Computed values

ε-FeO(OH) | DFT-PBE | energy of formation -1.15 eV per atom [lab value: FeO(OH) (goethite (α), Pnma): formation enthalpy -559.3 kJ/mol (298 K)]
NiZr(BO₃)₂ (#148) | DFT-PBE | volume 10.0 Å³ per atom